Calculated properties

When a neutral palladium vacancy defect in tetragonal RhPd2Cu5 (I4/mmm) (supercell of 32 atoms) is calculated with vdW-DF3-opt1, the DOS within ~0.4 eV of EF is 0.930 states/eV per atom. When a neutral selenium vacancy defect (site 3 of 4) in monoclinic NaTi5Se8 (C2/m) (supercell of 28 atoms) is calculated with HSE06, the DOS within ~0.4 eV of EF is 0.380 states/eV per atom. We ran LDA on hexagonal MoVS3Te (P-6m2) and found that its DOS within ~0.4 eV of EF is 0.468 states/eV per atom, its spin polarization near the Fermi level is -9.21 % and its largest single-site spin moment (m_max) is 0.542 μ_B. We ran PBEsol on sodium incorporated on the ruthenium sublattice in hexagonal Ru2B3 (P63/mmc) (site fraction 1/16) and found that its DOS within ~0.4 eV of EF is 0.211 states/eV per atom. When strontium incorporated on the lanthanum sublattice (6-fold site) in trigonal La3Pt9AlB2 (P-3m1) (site fraction 1/6) is calculated with BEEF-vdW, the DOS within ~0.4 eV of EF is 0.264 states/eV per atom. We ran optPBE-vdW on lead incorporated on the tin sublattice in tetragonal La3Sn4Bi (I4/mcm) (site fraction 1/16) and found that its DOS within ~0.4 eV of EF is 0.599 states/eV per atom. We ran r²SCAN+SOC on trigonal Zr3W3Al2C4 (P3m1) and found that its DOS within ~0.4 eV of EF is 0.402 states/eV per atom. We ran HISS on orthorhombic NiP2 (Pnnm) and found that its DOS within ~0.4 eV of EF is 0.106 states/eV per atom. When cadmium incorporated on the aluminum sublattice in tetragonal NbRuAl2 (P4/mmm) (25% Cd-doped) is calculated with HSE06, the DOS within ~0.4 eV of EF is 0.479 states/eV per atom. When OsHBr6 (C2/m) is calculated with LDA, the DOS within ~0.4 eV of EF is 0.741 states/eV per atom and the largest single-site spin moment (m_max) is 0.000 μ_B. We ran OFR2 on triclinic Au3Sn2Sb2 (P-1) and found that its DOS within ~0.4 eV of EF is 0.410 states/eV per atom. When lead incorporated on the gold sublattice in monoclinic TiAu4 (C2/m) (site fraction 1/24) is calculated with v2-sregTM, the DOS within ~0.4 eV of EF is 0.734 states/eV per atom.